DD-PBE0 on HSE06 geometries predicts that the platinum-antimony pair (Pt_Si–Sb_Si) in elemental silicon-I (charge 0, spin 1/2, about Cs symmetry, nucleus: Sb with 3 Si at 2.52 to 2.53 Å and 1 Pt at 2.55 Å, part of the defect, 2.55 Å from the atom with the most spin) has a ¹²¹Sb nuclear quadrupole coupling constant of 306 MHz and a spin density integrated over the atom's Voronoi cell of 0.016 electrons.